Q: What does r2SCAN+U give for ZnCoO<sub>2</sub> (zinc cobalt oxide) (I-42d, No. 122)?
A: The largest altermagnetic band splitting is 0.08 eV, the mean altermagnetic spin-splitting energy ⟨ΔE⟩ is 0.012 eV and the stabilization energy of the best altermagnetic state over the best non-altermagnetic state is 7.7 meV per magnetic atom.

Q: What does r2SCAN+U give for NiFeHTeO<sub>6</sub> (P2<sub>1</sub>, No. 4)?
A: The largest altermagnetic band splitting is 0.21 eV, the mean altermagnetic spin-splitting energy ⟨ΔE⟩ is 0.037 eV and the stabilization energy of the best altermagnetic state over the best non-altermagnetic state is 5.2 meV per magnetic atom.

Q: What does r2SCAN+U give for FeTiO<sub>3</sub>F (Cc, No. 9)?
A: The largest altermagnetic band splitting is 0.68 eV, the mean altermagnetic spin-splitting energy ⟨ΔE⟩ is 0.120 eV and the stabilization energy of the best altermagnetic state over the best non-altermagnetic state is 17.9 meV per magnetic atom.

Task: estimate the r2SCAN result for Li₃YMn₂Zr₂N₆ (Cm).
Answer: largest altermagnetic band splitting 0.24 eV, mean altermagnetic spin-splitting energy ⟨ΔE⟩ 0.063 eV and stabilization energy of the best altermagnetic state over the best non-altermagnetic state 18.1 meV per magnetic atom